At the r2SCAN on r2SCAN+rVV10 geometries level, reacted InMe3 (split into CH3In (on Mo) and 2 × CH3 (on Mo)) on uncovered (110) face of molybdenum (adsorption density 0.89 nm⁻²) (remark: other products may be lower) shows a post-adsorption work function φ of 4.01 eV.
At the r2SCAN on r2SCAN+rVV10 geometries level, intact adsorbed AlEt3 on RuAl(110) (clean surface) (adsorption density 1.00 nm⁻²) shows a post-adsorption work function φ of 4.02 eV.
According to r2SCAN on r2SCAN+rVV10 geometries, reacted MeSO3H (split into CH3O3S (with no bond to the surface) and H (on O)) on O-terminated TiN(111) (1 ML of O on the sites of the next N layer, with H on one third of the O atoms) (adsorption density 1.08 nm⁻²) (remark: an idealized termination; other products may be lower) has a post-adsorption work function φ of 3.97 eV.
At the r2SCAN on r2SCAN+rVV10 geometries level, intact adsorbed HfF4 on Ru(0001), with a quarter layer of O in hcp hollows (2×2) (coverage 0.99 per nm²) shows a post-adsorption work function φ of 5.88 eV.